First-principles data

Be(0001) on rock salt-type KBr(110) was studied in r2SCAN+rVV10, where its spacing equals 2.85 Å.
Ca3GaAs3 [Pnma] was studied in r2SCAN + spin-orbit coupling (remark: The undoped crystal's own electrons and holes change the coefficient by 10 μV/K or more up to 10¹⁹ per cm³ at 900 K, and the second set's often at heavier doping and lower temperature too. Those values hang on the gap, and on giving electrons and holes the same relaxation time. r2SCAN usually makes a gap too narrow. HSE06 gives these bands a gap of 0.95 eV), where its undoped Seebeck coefficient (300 K) equals -226 μV/K.
Within DFT-r2SCAN, the 193Ir Mössbauer spectrum of Sr2IrPtSn4 [Amm2] is found to have a quadrupole splitting (Ir) of -1.47 mm/s, a field gradient Vzz (Ir) of -9.47 ×10²¹ V/m² and a field gradient's asymmetry (Ir) of 0.23.
HgFeCl14 [C2] was studied in r2SCAN+rVV10, where its field gradient Vzz (Hg) equals 35.1 ×10²¹ V/m², its field gradient's asymmetry (Hg) equals 0.06, its quadrupole coupling size (Hg) equals 328 MHz and its highest NQR line (Hg) equals 164 MHz.
Within DFT-r2SCAN, OsNaCsO4 [I-4, No. 82] is found to have a field gradient Vzz (Os) of 19.7 ×10²¹ V/m², a field gradient's asymmetry (Os) of 0.00, a quadrupole coupling size (Os) of 409 MHz and a highest NQR line (Os) of 205 MHz.
Within DFT-HSE06, Pa3NaCs2S8 [R3m, No. 160] is found to have a theoretical band gap of 0.28 eV.
PtPd2B [Pmmn, No. 59] was studied in DFT-r2SCAN, where its field gradient Vzz (Pt) equals -4.74 ×10²¹ V/m² and its field gradient's asymmetry (Pt) equals 0.31.
NiSrN [P4_2/mmc, No. 131] was studied in DFT-r2SCAN, where its net moment equals 0.00 μB per atom.
Within r2SCAN + spin-orbit coupling, W3Te2Se4 [P-6m2, No. 187] (remark: The undoped crystal's own electrons and holes change the coefficient by 10 μV/K or more up to 10¹⁸ per cm³ at 600 K and up to 10¹⁹ at 900 K, and the second set's often at heavier doping and lower temperature too. Those values, of which some even have their sign reversed, hang on the gap, and on giving electrons and holes the same relaxation time. r2SCAN usually makes a gap too narrow. HSE06 gives these bands a gap of 0.77 eV) is found to have a undoped conductivity over relaxation time (c, 300 K) of 1.4e-07 ×10¹⁸ per Ω m s.
Within r2SCAN + spin-orbit coupling, YMn3B4O12 [R3, No. 146] is found to have an orbital moments (spins along c, Mn) of -0.011 μB and an orbital moments (spins along a, Mn) of -0.010 μB.
Al2PtSc8 [Immm, No. 71] was studied in DFT-r2SCAN, where its field gradient Vzz (Pt) equals 20.9 ×10²¹ V/m² and its field gradient's asymmetry (Pt) equals 0.79.
ZnCu2SiSeS3 [Cm, No. 8] was studied in DFT-r2SCAN, where its rms displacement at 298 K (Cu, a) equals 0.116 Å, its rms displacement at 298 K (Cu, b) equals 0.124 Å, its rms displacement at 298 K (Cu, c) equals 0.115 Å, its rms displacement at 298 K (Zn, a) equals 0.103 Å, its rms displacement at 298 K (Zn, b) equals 0.105 Å and its rms displacement at 298 K (Zn, c) equals 0.108 Å.
the junction between InPSb (Sb fraction 0.625) and InPSb (Sb fraction 0.875) on a (001) In0.5625Al0.4375Sb substrate was studied in HSE06 + spin-orbit coupling, where its electron barrier from the first layer into the second equals 0.088 eV, its hole barrier from the first layer into the second equals -0.162 eV, its theoretical first layer's gap equals 0.184 eV and its theoretical second layer's gap equals 0.110 eV.
MgBaAsF [P4/nmm, No. 129] was studied in r2SCAN + spin-orbit coupling, where its undoped Seebeck coefficient with scattering by density of states (900 K) equals -971 μV/K.
Within r2SCAN+rVV10, Ba2IrGe [Cm] is found to have an electrons per atom (filled shells, Ge 4p) of 3.3 and a band centre from the Fermi level (filled shells, Ge 4p) of -2.92 eV.
Within DFT-r2SCAN, BiAgSF2 [Cmcm, No. 63] is found to have an electron polaron mass of 1.5 m_e.
Within r2SCAN+rVV10, HgCsTe [Immm, No. 71] is found to have a quadrupole coupling size (Hg) of 541 MHz and a highest NQR line (Hg) of 273 MHz.
Ir4BaB4 [P4_2/n, No. 86] was studied in DFT-r2SCAN, where its quadrupole coupling size (Ir) equals 221 MHz and its highest NQR line (Ir) equals 112 MHz.
BaAu2S4O16 [C2/m, No. 12] (at 300 kelvin) was studied in DFT-r2SCAN, where its median lifetime (heat carriers along the worst direction) equals 7.5 ps.
Au-197 Moessbauer spectrometry of AuMg2BaGe [I4mm, No. 107] was studied in DFT-r2SCAN, where its quadrupole splitting (Au) equals -2.01 mm/s, its field gradient Vzz (Au) equals -18.9 ×10²¹ V/m² and its field gradient's asymmetry (Au) equals 0.00.
Within DFT-r2SCAN, Ti3Fe2Rh [P4/mmm] is found to have a magnon bandwidth of 489 meV.
Within DFT-r2SCAN, RuLaBa2O6 [R-3, No. 148] (at 300 kelvin) is found to have a frequency below which heat is carried (50%) of 114 cm-1 and a frequency below which heat is carried (90%) of 341 cm-1.
A neutral missing scandium atom (V_Sc) in Sc2CaO4 [Pnma, No. 62] (Sc-rich chemical potential, lattice site 4c, frac. coords. [0.07, 0.25, 0.39]) was studied in DFT-r2SCAN, where its unrelaxed formation energy equals 14.97 eV.
Co2FeHfB [P4/mmm, No. 123] was studied in r2SCAN + spin-orbit coupling, where its orbital moments (spins along c, Hf) equals -0.011 μB, its orbital moments (spins along a, Hf) equals -0.014 μB and its orbital moments (spins along a, Fe) equals 0.014 μB.
Within DFT-r2SCAN, ZnS2O7 [P-1] (at 300 K) is found to have a frequency below which heat is carried in 100 nm grains (90%) of 169 cm-1.
Within r2SCAN with HSE06 band edges, titanium on the hafnium site (Ti_Hf) in TiHfBa2O6 [P4mm, No. 99] is found to have a transition level above valence band (0/-1) of 3.65 eV and a transition level below conduction band (0/-1) of 0.41 eV.
Co8MgLa3 [R3m, No. 160] was studied in r2SCAN + spin-orbit coupling, where its magnetic anisotropy constant equals 0.96 MJ/m³ and its magnetic anisotropy energy equals 0.14 meV per magnetic atom.
Zn2HgLiF8 [Cmmm, No. 65] was studied in r2SCAN shifted to the HSE06 gap, where its refractive index at 589 nm equals 2.15.
Within r2SCAN + spin-orbit coupling, TlFeC2O6 [R-3, No. 148] is found to have an orbital moments (spins along [0.53 1 −0.86], Fe) of 0.017 μB and an orbital moments (spins along [0.03 1 0.06], Fe) of 0.016 μB.
Substitutional fluorine on the oxygen site (F_O) in V2O5 [Cc, No. 9] (lattice site 4a (0.39 0.24 0.61), growth environment most favourable for its incorporation) was studied in r2SCAN with HSE06 band edges (remark: further charges may be stable), where its formation energy with Fermi level at valence band top (charge 0) equals 0.44 eV.
Zr on W's site in 2H-WS2 [P63/mmc] was studied in DFT-HSE06 (remark: this method failed its lab check on such levels), where its transition level above valence band (0/-1) equals 0.23 eV.
Within DFT-r2SCAN, Ag3Pt7 [Amm2, No. 38] is found to have a formation energy with spin-orbit coupling of 0.032 eV/atom.